Computed values

Q: What does GGA-PBEsol give for CaLa (P4/mmm, #123) (m/n superlattice, m = 3, n = 3)?
A: The ρλ along the c-axis is 17.22 10⁻¹⁶ Ω m².

Task: estimate the r²SCAN result for body-centered tetragonal indium metal.
Answer: ρλ along the c-axis 8.011 10⁻¹⁶ Ω m²